Simulation summary

Crystal	Space group	System	Theory	Remark	γ_surf [J/m^2]
Sm2Rh3Zn	R-3m, rhombohedral	(21-31) surface plane	r2SCAN	-	1.6
Lu2Se	P63/mmc, hexagonal	(10-13) surface plane	r2SCAN	-	0.9
NaMg6GaO8	P4/mmm, tetragonal	(210) surface plane	r2SCAN	-	1.4
CuGeO3	P-1, triclinic	(12-1) surface plane	r²SCAN+U+rVV10	-	1.3
La3PtSn	Pnma, orthorhombic	(103) surface plane	r2SCAN	-	0.8
ordered Hf0.25Ti0.75	P63/mmc, hexagonal	(30-31) surface plane	r²SCAN+rVV10	-	2.3
SrAu2Al5	Immm, orthorhombic	(001) surface plane	r2SCAN	-	1.1
MnBe2	P63/mmc, hexagonal	(10-11) surface plane	r2SCAN	-	2.8
fergusonite GdNbO4	-	(010) surface plane	r²SCAN+rVV10	-	1.0
Ba5(BO3)3(CN)	C2221	(130) surface	r2SCAN	-	0.8
Ag16Zn8GeSi7Se32	I-4	(110) surface	r2SCAN	may be polar	0.5
LuRh3B	Pm-3m, cubic	(111) surface plane	PBEsol	-	2.4
BaNd2S4	I-42d, tetragonal	(110) surface plane	r²SCAN+rVV10	-	0.9
CdGeN2	Pmc21, orthorhombic	(010) surface plane	r2SCAN	-	1.2
Li3Ag3Sn	P63/m, hexagonal	(0001) surface plane	r²SCAN+rVV10	-	0.9
LaAl4	I4/mmm	(103) surface	r²SCAN+rVV10	-	1.0
Hf2S3	C2/m	(10-1) surface	r2SCAN	-	0.6
Mg6Ag3Cd	P21/m, monoclinic	(100) surface plane	r2SCAN	-	0.9
TiW2O8	C2/c, monoclinic	(001) surface plane	r2SCAN	-	0.5
Li2Cu3Zn	R-3m	(10-17) surface	r2SCAN	-	1.2
ordered GaSe0.5S2.5	P1, triclinic	(001) surface plane	r²SCAN+rVV10	may be polar	0.3
CuAl2-type Zr2Ni	-	(112) surface plane, no spin	r2SCAN	-	1.9
Zr2TiN	P63/mmc	(10-12) surface	r2SCAN	-	1.9
B4C	Cm	(11-1) surface	r2SCAN	may be polar	3.5
MoAlGe	F222	(011) surface	r2SCAN	-	1.9
Hf2N	Pnnm, orthorhombic	(110) surface plane	r2SCAN	-	2.4
RbLaS4	P4/nbm, tetragonal	(110) surface plane	r²SCAN+rVV10	-	0.5
AgPbBr3	Cmcm	(011) surface	r²SCAN+rVV10	-	0.3
CeCo2Si2	I4/mmm, tetragonal	(103) surface plane	r2SCAN	-	1.6
Nb2FeB2	P4/mbm, tetragonal	(110) surface plane	r2SCAN	-	3.4
Ca24Ti3SnO32	Pm-3m, cubic	(111) surface plane	r2SCAN	-	1.8
Ti2MoIr	Fm-3m, cubic	(110) surface plane	LDA	-	2.9